DFT results

Task: estimate the r2SCAN+rVV10 on rev-vdW-DF2 geometries result for an ordered monolayer of the thiol C2H6S (R-SH → RS* + H*, R = ethyl, H* on a surface anion) on bare monoclinic HfO2(001) (remark: not checked against measurements; a small difference, which magnifies errors).
Answer: reaction energy per added molecule (on going from 2.53 to 3.79 per nm², negative if favourable) -1.3 eV